| crystal | space group | system | method | remark | result |
|---|---|---|---|---|---|
| Ta4WC5 | I4/m | +3% uniaxial strain along [001] | LDA (VWN) | - | density of states within about 0.2 eV of the Fermi energy 0.366 states/eV per atom |
| PtPdGa2 | P4/mmm | - | PET-OMat-S (machine-learned potential) | without LO-TO splitting | highest-frequency Γ mode without LO–TO splitting 184 cm^-1 |